Calculated properties

With LAK on r²SCAN geometries, we obtain for an O atom (of a hydroxyl; neighbours In at 2.16 Å (which has 5 O), In at 2.18 Å (5 O); H at 0.982 Å; 0.98 Å from the defect) at an O vacancy holding two H (charge +2; as one H on metal and a hydroxyl; the missing O was bonded to 3 In and 1 Ga; nearest metals In at 2.2 Å, In at 2.2 Å, In at 2.3 Å, Ga at 2.4 Å and In at 3.1 Å) in amorphous multicomponent oxide with In, Ga and Zn cations in a mole ratio of 4:1:1 (remark: such values missed their lab check; a learned potential made the glass; the sign means little, as η is near 1) a quadrupole coupling C_Q of ¹⁷O of 5.62 MHz and a field-gradient asymmetry η of 0.97.
With DFT (LDA), we obtain for Ti-doped antipolar orthorhombic Pbca ZrO$_2$ with 6.25% of the cation sites occupied by Ti (in-plane cell vectors of the polar phase's (001) plane scaled by +2% biaxial strain, own orientation of lowest energy, one special quasi-random Zr$_{30}$Ti$_2$O$_{64}$ cell) (remark: not checked against measurements) a shortest edge of the pseudocubic cell of 4.882 Å, a middle edge of the pseudocubic cell of 5.095 Å and a longest edge of the pseudocubic cell of 5.305 Å.
Calculations on F on O's site next to N on O's site in rutile SnO2 (P42/mnm) (in its lowest form at each charge) with DD-r²SCAN (remark: the supercell may bias an open shell's anisotropy; not checked against measurements) yield a lowest principal value of the elastic dipole (positive if it expands the crystal) (charge +1, Fermi level at the valence band top) of -2.4 eV, a middle principal value of the elastic dipole (positive if it expands the crystal) (charge +1, Fermi level at the valence band top) of 7.0 eV and a highest principal value of the elastic dipole (positive if it expands the crystal) (charge +1, Fermi level at the valence band top) of 11.4 eV.
Calculations on the Al vacancy on Al-terminated D513 Ni2Al3(10-11) (unreconstructed surface, lowest-energy termination) with RPBE (remark: not checked against measurements) yield an effective formation energy (against the bulk, stoichiometric crystal at 300 °C) of 0.42 eV.
Calculations on a single gas-phase pair of neutral Kr and Tl atoms (lowest state identified, spin-unrestricted SCF) with scalar-relativistic r²SCAN yield a net number of unpaired spins (0.8 Å apart) of 1, a net number of unpaired spins (0.9 Å apart) of 1, a net number of unpaired spins (1 Å apart) of 1, a net number of unpaired spins (1.1 Å apart) of 1, a net number of unpaired spins (1.2 Å apart) of 1 and a net number of unpaired spins (1.3 Å apart) of 1.
Calculations on the aqueous equilibrium [Ru(NH2OH)(H2O)5]³⁺ ⇌ [Ru(NH2OH)(OH)(H2O)4]²⁺ + H⁺ (ligand, in any protonation state: hydroxylamine) with LC-ωPBE-D3(BJ)/SMD//B3LYP-D4 with no outer waters and a literature proton hydration energy (remark: the same calculation in ωB97M-V/SMD missed its lab check; the method's mean absolute error on like measurements is 4.1 log units) yield a pKa at 25 °C of -3.1.
With DD-PBE0, we obtain for O_i in amorphous Ga$_2$O$_3$ (site where the 0 charge state forms a peroxide anion, each O coordinated to two Ga, at 1.95 and 1.97 Å for one O and 1.91 and 2.03 Å for the other) (remark: a learned potential made the glass; not checked against measurements, and a related check on crystals missed; one site in one model) a transition level below conduction band (0/-2) of 2.11 eV and a transition level above valence band (0/-2) of 2.77 eV.
Calculations on the conversion of surface-bound H$_2$ to 2 H adatoms on the Ir(111) facet with an EtCp surface density of 2.5 per nm² (periodic surface cell of 1.61 square nanometres) with r²SCAN+rVV10//rev-vdW-DF2 (remark: not checked against measurements; it may split as it lands) yield a reaction energy (each species adsorbed separately) of -1.03 eV.
With CCSD(T)//ωB97X-D3(BJ), we obtain for the gas-phase reaction WCl5 + Si(OH)(OSiH3)3 → W(OH)Cl4 + SiCl(OSiH3)3 (second reactant: a molecular model of a lone silanol; surface modeled: silica) (remark: not checked against measurements; strong spin-orbit coupling is left out) a reaction enthalpy at 298 K of 1.8 kJ/mol.
With DD-r²SCAN, we obtain for a $\mathrm{Na_{Ca}}$ center in CaF$_2$ (#225) (global-minimum configuration found for each charge state) (remark: not checked against measurements) a relaxation volume (charge -1, Fermi level at the valence band top) of 3.6 Å³, a relaxation volume (charge -1, Fermi level at the conduction band bottom) of -7.8 Å³, a slope of the formation energy with tensile biaxial strain in the (001) plane (charge -1, Fermi level at the valence band top) of -30 meV/% and a slope of the formation energy with tensile strain under uniaxial stress along [110] (charge -1, Fermi level at the valence band top) of -8 meV/%.
With DFT-HSE06, we obtain for Hf on Al's site in α-Al2O3 (R-3c) (remark: a charge may not be stable; a further charge may be stable; this method missed its lab check) a lowest stable charge of -3 e.
Calculations on the reaction dmbd* → CH3C(CH)C(CH2)CH3* + H* on Ru(0001) (dmbd: 2,3-dimethylbutadiene) with r²SCAN+rVV10//rev-vdW-DF2 (remark: not checked against measurements) yield a reaction energy (each species adsorbed separately) of -0.47 eV.